Computed values

r2SCAN+U predicts that CaLaNiFeO6 (Pc) (remark: without LO-TO splitting) has a highest Γ-point phonon frequency of 577 cm⁻¹.